First-principles data

Crystal; Space group; Functional; Result
intermetallic TbNiIn2; Cmcm; r²SCAN; V/N 20.6 Å3/atom
SrTiN2; P4/nmm; r2SCAN+rVV10; ΔE_f -1.67 eV atom⁻¹